Compound; Space group; System; Functional; Result; measured
Ho₃LaS₆; #11; neutral Ho vacancy, in the holmium-rich limit, 2e position at fractional coordinates 0.45, 0.25, 0.33; r2SCAN meta-GGA; E_f (unrelaxed) 9.91 eV; -
PtCs₂C₂; #164; H interstitial defect; r2SCAN with HSE06 band edges; "no. of unpaired e⁻ (charge +1) 0.00; no. of unpaired e⁻ (charge 0) 1; no. of unpaired e⁻ (charge -1) 0.00"; -
tungsten trioxide; #19; (010) slab, outermost layer a half layer of WO, subsurface O, from the bulk band edges; HSE06 hybrid DFT; conduction band minimum below the vacuum level 6.44 eV; WO3 (P21/c): electron affinity 6.4 eV
Hf2Pt2InSb; I-42d; (101) surface, ending in Pt over HfSb, from the bulk band edges; HSE06 hybrid DFT; ionisation energy 4.54 eV; -